Calculated properties

Q: What does r²SCAN+rVV10 give for NaCdBi (F-43m)?
A: The bulk modulus is 36 GPa.

Q: What does r2SCAN meta-GGA give for Ti$_7$Ru$_6$Os$_3$Sb$_4$ (R-3m)?
A: The bulk modulus is 208 GPa.

Task: estimate the r2SCAN meta-GGA result for Ca$_3$N$_2$ (R32).
Answer: bulk modulus 73 GPa

Q: What does r2SCAN meta-GGA give for YFe$_2$GeC (Cmcm)?
A: The bulk modulus is 136 GPa.